formula  symmetry  functional  remark  result
TiPd4Au2  C2/m  r2SCAN meta-GGA  -  stiffness matrix element C46 1.3 GPa
SrHgGeSe4  Ama2, No. 40  r2SCAN+rVV10  -  stiffness matrix element C11 57.0 GPa; stiffness matrix element C12 18.1 GPa; stiffness matrix element C13 25.3 GPa; stiffness matrix element C22 57.1 GPa; stiffness matrix element C23 24.6 GPa; stiffness matrix element C33 83.5 GPa
Ti5NbGa4  P4/mmm, No. 123  r2SCAN meta-GGA  elastically unstable  stiffness matrix element C11 121 GPa; stiffness matrix element C12 153 GPa; stiffness matrix element C13 89.5 GPa; stiffness matrix element C33 190 GPa; stiffness matrix element C44 74.6 GPa; stiffness matrix element C66 92.3 GPa
CrNiAl12  Amm2, No. 38  r2SCAN meta-GGA  -  stiffness matrix element C44 61.7 GPa; stiffness matrix element C55 60.5 GPa; stiffness matrix element C66 34.4 GPa
YCrGa5  P4/mmm, No. 123  r2SCAN meta-GGA  -  stiffness matrix element C11 147 GPa; stiffness matrix element C12 13.4 GPa; stiffness matrix element C13 57.4 GPa; stiffness matrix element C33 139 GPa; stiffness matrix element C44 59.8 GPa; stiffness matrix element C66 34.6 GPa
iron(II) orthosilicate olivine  -  r2SCAN+U  -  stiffness matrix element C11 170 GPa; stiffness matrix element C12 96.4 GPa; stiffness matrix element C13 96.3 GPa; stiffness matrix element C22 248 GPa; stiffness matrix element C23 98.7 GPa; stiffness matrix element C33 267 GPa
Y4ZnGa3  Pmm2, No. 25  r2SCAN meta-GGA  -  stiffness matrix element C11 121 GPa; stiffness matrix element C12 61.6 GPa; stiffness matrix element C13 35.3 GPa; stiffness matrix element C22 86.0 GPa; stiffness matrix element C23 46.9 GPa; stiffness matrix element C33 130 GPa
Dy6Mn23  Fm-3m, No. 225  r2SCAN meta-GGA  -  stiffness matrix element C11 146 GPa; stiffness matrix element C12 29.6 GPa; stiffness matrix element C44 61.3 GPa